Calculated properties

α-Ga2O3 (R-3c) with Ti on 3.12% of the Ga sites (1.3×10²¹ cm⁻³), periodic array of neutral dopants, at the undoped r2SCAN lattice, site symmetry 1, no spin-orbit coupling
functional: DFT-r2SCAN
remark: not checked against measurements; another form is close in energy, and other methods may prefer it; dopant states pin the Fermi level, so the carrier count is an estimate
lowest maj.-spin Ti d-level centroid in the CB, E − E_VBM: 3.78 eV
Ed,min − EV for the lowest majority-spin Ti d level in the conduction band: 3.77 eV
top of the lowest titanium d level, majority spin, in the conduction band, above the valence band edge: 3.78 eV
occupancy of the lowest majority-spin Ti d resonance in the conduction band: 93 %
Ti-projected weight of the lowest spin-majority Ti d state in the conduction band: 87 %